compound & system & method & remark & result \\
\hline
Si(100)-(2×1), with one OH and one H on each dimer, and every OH on the same side of the row & band of the O-H stretch of hydrogen-bonded OH bonded to Si (one mode per cell) at the reacting site before the step O-H* + O-MoO2Cl* → (O)2MoO2* + HCl (earlier: MoO2Cl2 binds at O-H and loses Cl as HCl), 1.2 nm² cell & DFT-PBEsol & not checked against measurements; another conformer than in r2SCAN+rVV10 & infrared intensity (per cell, field normal to the surface) 130 km/mol \\
OH-covered monoclinic HfO2(-111) (2.3 terminal OH nm⁻², 2.3 bridging OH nm⁻²) & band of the O-H stretch of OH bonded to two Hf (one mode per cell) at the reacting site after the step O-MoF5* + H2O → O-MoF4(OH)* + HF (earlier: MoF6 binds at O-H and loses F as HF), simulation cell of 1.3 nm² & DFT-PBEsol & not checked against measurements; other bonds also changed, which the equation doesn't show; the product may have lower forms; rough, from few k-points & infrared intensity (per cell, summed over both in-plane directions) 16 km/mol \\
pristine Cu(110) slab & band of the rock of CH3 bonded to N (the highest in wavenumber of 4 such; one mode per cell) at the reacting site after the step SiMe3(NMe2) → SiMe3* + NMe2*, simulation cell of 1.1 nm² & r2SCAN+rVV10 & not checked against measurements; the product may have lower forms & infrared intensity (per cell, field normal to the surface) 1.1 km/mol \\
AlN(10-10) surface with each top-layer Al capped by one NH2 and each top-layer N by one H & band of the Mo-O stretch of O bonded to Mo (mixed with the twist of NH2 bonded to Al and Mo; bend of NH bonded to three Al; the lower in wavenumber of 2 such; one mode per cell) at the reacting site after the step N-H* + MoO2Cl2 → N-MoO2Cl* + HCl, simulation cell of 0.9 nm² & rev-vdW-DF2 & not checked against measurements; the product may have lower forms & infrared intensity (per cell, field normal to the surface) 13 km/mol \\
clean β-Si3N4(0001) surface & band of the C-H stretch of CH3 bonded to two Si (the 2nd highest in wavenumber of 3 such; one mode per cell) at the reacting site after the step SiMe3(NMe2) → SiMe3* + NMe2*, simulation cell of 1.5 nm² & DFT-PBEsol & not checked against measurements; the product may have lower forms; rough, from few k-points & infrared intensity (per cell, summed over both in-plane directions) 120 km/mol \\
low-cristobalite SiO2(101) (single-silanol coverage: 4.9 nm⁻²) & band of the symmetric N-C stretch of CH3 bonded to N (2 modes per cell) at the reacting site after the step O-SiMe3* + ZrCp(NMe2)3 → O-Zr(C5H5)(NMe2)2* + SiMe3(NMe2) (earlier: SiMe3(NMe2) binds at O-H and loses NMe2 as HNMe2), simulation cell of 1.6 nm² & r2SCAN+rVV10 & not checked against measurements; the product may have lower forms & infrared intensity (per cell, field normal to the surface) 17 km/mol \\
OH-terminated α-Al2O3(0001) with 15.3 bridging OH nm⁻² & band of the skeletal bend at C bonded to three C and Ru (the lower in wavenumber of 2 such; one mode per cell) at the reacting site after the step O-H* + Ru(EtCp)2 → O-Ru(EtCp)* + EtCpH, simulation cell of 1.4 nm² & DFT-PBEsol & not checked against measurements; the product may have lower forms & infrared intensity (per cell, field normal to the surface) 6.4 km/mol \\
bare Ru(0001) & band of the symmetric C-H stretch of CH3 bonded to three Ru (one mode per cell) at the reacting site after the step SiMe3* → SiMe2* + Me* (earlier: SiMe3(NMe2) dissociates at its bond to NMe2), 1.0 nm² cell & rev-vdW-DF2 & not checked against measurements; the product may have lower forms & infrared intensity (per cell, field normal to the surface) 0.2 km/mol \\
clean p(2×2)-reconstructed Ge(100) surface with asymmetric dimers & band of the Mo-O stretch of O bonded to Ge and Mo (one mode per cell) at the reacting site after the step MoO2Cl2 → MoO2Cl* + Cl*, simulation cell of 1.3 nm² & DFT-PBEsol & not checked against measurements; the product may have lower forms; rough, from few k-points & infrared intensity (per cell, summed over both in-plane directions) 390 km/mol \\
bare GaN(10-10) & band of the umbrella of CH3 bonded to Si (3 modes per cell) at the reacting site after the step SiMe3(NMe2) → SiMe3* + NMe2*, 1.0 nm² cell & DFT-PBEsol & not checked against measurements; the product may have lower forms & infrared intensity (per cell, field normal to the surface) 21 km/mol \\
H-passivated diamond(111) with a single H on each top-layer C & band of the C-H stretch of CH3 bonded to N (3 modes per cell) at the reacting site after the step C-H* + Hf(NMe2)4 → C-Hf(NMe2)3* + HNMe2, simulation cell of 0.9 nm² & DFT-PBEsol & not checked against measurements; the product may have lower forms & infrared intensity (per cell, field normal to the surface) 0.3 km/mol \\
ZnS(110) (B3 structure) with a partially dissociated H2S layer (1:1 with surface Zn, one-third present as SH + H) & band of the S-H stretch of hydrogen-bonded SH2 bonded to Zn (the lower in wavenumber of 2 such; one mode per cell) at the reacting site before the step S-H* + MoO2Cl2 → S-MoO2Cl* + HCl, simulation cell of 1.2 nm² & r2SCAN+rVV10 & not checked against measurements & infrared intensity (per cell, field normal to the surface) 49 km/mol \\
bare Pt(111) & band of the antisymmetric Mo-Cl stretch of Cl bonded to Mo (one mode per cell) at the reacting site after the step MoO2Cl2 → MoOCl2* + O*, 1.1 nm² cell & r2SCAN+rVV10 & not checked against measurements; the product may have lower forms & infrared intensity (per cell, field normal to the surface) 0.2 km/mol \\
a-InGaZnO4 (6.9 OH/nm²) & band of the wag of SiH2 bonded to N and O (mixed with the scissor of SiH2 bonded to N and O; one mode per cell) at the reacting site before the step O-H* + O-SiH2(NEt2)* → (O)2SiH2* + HNEt2 (earlier: SiH2(NEt2)2 binds at O-H and loses NEt2 as HNEt2), simulation cell of 1.2 nm² & DFT-PBEsol & not checked against measurements; one small patch, and a learned potential made the glass; rough, from few k-points & infrared intensity (per cell, summed over both in-plane directions) 42 km/mol \\
pristine Ta(110) slab & band of the C-H stretch of CH bonded to two C and two Ta (4 modes per cell) at the reacting site after the step RuCp2 → Ru(C5H5)* + C5H5*, simulation cell of 1.2 nm² & r2SCAN+rVV10 & not checked against measurements; the product may have lower forms & infrared intensity (per cell, field normal to the surface) 1.1 km/mol \\
pristine Rh(111) slab & band of the symmetric Mo-Cl stretch of Cl bonded to Mo and Rh (mixed with the Rh-Cl stretch of Cl bonded to Mo and Rh; one mode per cell) at the reacting site after the step MoCl5 → MoCl4* + Cl*, simulation cell of 1.0 nm² & DFT-PBEsol & not checked against measurements; the product may have lower forms & infrared intensity (per cell, field normal to the surface) 2.9 km/mol \\